First-principles data

* Sb2Te5 (R-3m): optB86b-vdW theoretical density 6.58 g/cm3, DOS at the Fermi level 0.627 per eV per atom
* Zn3MoO4 (No. 131): r2SCAN+U theoretical density 5.93 g/cm3, E_hull (compound itself excluded from the hull) 79 meV/atom
* Pt2TiO6 (No. 58): r2SCAN+U theoretical density 9.23 g/cm3, E_hull (compound itself excluded from the hull) 11 meV/atom
* HoS2 (No. 129): r2SCAN meta-GGA theoretical density 6.53 g/cm3, E_hull (compound itself excluded from the hull) 91 meV/atom, DOS at the Fermi level 0.14 per eV per atom